First-principles data

NaCl-type mercury selenide, (2 1 0)-oriented surface, top layer HgSe, then HgSe
functional: DFT-r2SCAN
workfunction: 5.07 eV

beta-OsP4 (P-1), (11-2) surface, ending in 2 P over 3 P
functional: DFT-r2SCAN
workfunction: 5.13 eV

tantalum germanide Ta5Ge3 (I4/mcm, #140), (0 0 1)-oriented surface, top layer 2 Ta, then Ge
functional: DFT-r2SCAN
workfunction: 4.06 eV

MgNiIr intermetallic (Imma, #74), (0 0 1)-oriented surface, top layer Mg, then 2 Ir
functional: DFT-r2SCAN
workfunction: 4.03 eV